Calculated properties

When a-Be₀.₇Hf₀.₃O₁.₃ on top of GaN is calculated with dielectric-dependent PBE0 (remark: a learned potential made the glass), the calculated dielectric film band gap (Eg) is 7.111 eV.
When a-Ca₂Sc₂O₅ on top of GaN is calculated with dielectric-dependent PBE0 (remark: a learned potential made the glass), the calculated dielectric film band gap (Eg) is 5.651 eV.
When amorphous B2Si2O7 on monolayer MoTe2 is calculated with dielectric-dependent PBE0 (remark: a learned potential made the glass; this method failed its lab check), the calculated dielectric film band gap (Eg) is 10.426 eV.
We ran dielectric-dependent PBE0 on a-Sr₀.₉Al₀.₁O₁.₀₅ on top of GaN (remark: a learned potential made the glass) and found that its calculated dielectric film band gap (Eg) is 4.511 eV.
When amorphous SrO on InAs is calculated with dielectric-dependent PBE0 (remark: a learned potential made the glass; this method failed its lab check), the calculated dielectric film band gap (Eg) is 4.125 eV.
We ran dielectric-dependent PBE0 on amorphous SrO on GaAs (remark: a learned potential made the glass; this method failed its lab check) and found that its calculated dielectric film band gap (Eg) is 4.125 eV.
We ran dielectric-dependent PBE0 on amorphous MgO on In2AsP (remark: a learned potential made the glass; this method failed its lab check) and found that its calculated dielectric film band gap (Eg) is 5.660 eV.
We ran dielectric-dependent PBE0 on a-Sn₀.₈Ga₀.₂O₁.₉ on top of GaN (remark: a learned potential made the glass) and found that its calculated dielectric film band gap (Eg) is 3.062 eV.